Computed values

Within MACE-MPA-0 (machine-learned potential), Ba2ZrGeO6 (I4/mmm) is found to have a volume of 14 Å³ per atom.
Within rev-vdW-DF2, MoCl4 (molybdenum tetrachloride) (Cmmm) is found to have a volume of 23 Å³ per atom.
Within DFT-HSE06, Al6Si5 (R-3c) (at 5 GPa) (remark: doubtful: two programs disagree under PBEsol) is found to have a computed smallest direct gap of 1.536 eV.
scheelite SrWO4 (I41/a) (+1.5% uniaxial strain along [110]) was studied in AK13 (remark: doubtful), where its hole mass (harmonic mean over directions) equals 3.288 m_e.
Within WC, ZrTi2Mo (P4/mmm) is found to have a volume of 17 Å³ per atom.
Within DFT-PBEsol, LiCa2AgCl6 (R3) (external pressure of 2 GPa) is found to have a mean electron mass of 0.48 electron masses.
Within DFT (LDA), SrHfO3 (R-3c) is found to have a volume of 13 Å³ per atom.
Within DFT (LDA), Co4SiGe (Pmn21) (keeping the Ru4SiGe lattice) is found to have a net moment of 0.6 μB per atom.